Q: What does DFT-r2SCAN give for NbRh3Ga2 [P4/mmm, no. 123]?
A: The average Nb Bader charge is 1.13 e, the average Rh Bader charge is -0.80 e and the average Ga Bader charge is 0.64 e.

Task: estimate the DFT-r2SCAN result for Rb2K2Sb2O5 [Cm, no. 8].
Answer: average Rb Bader charge 0.83 e, average K Bader charge 0.85 e, average Sb Bader charge 1.68 e and average O Bader charge -1.34 e